## amorphous InGaZnO4 of low density (5.53 g/cm³), O atom (neighbours Ga at 1.87 Å (which has 4 O), Zn at 1.88 Å (4 O), Ga at 2.07 Å (5 O), Zn at 2.20 Å (4 O)), defect-free, quenched sample 2, 1 eV broadening, energy scale calibrated to ZnO's measured peak
LAK with a full core hole on r2SCAN geometries results
remark: such values missed their lab check; a learned potential made the glass
oxygen K-edge photoabsorption onset (defined by σ reaching 0.25 Mb): 532.25 eV
absorption-weighted mean photon energy ⟨E⟩ at the O K edge from 528 to 548 eV: 538.67 eV
O K-edge XAS peak position (1st of 2 peaks): 536.0 eV
position of the 2nd of 2 oxygen K-edge absorption peaks: 541.3 eV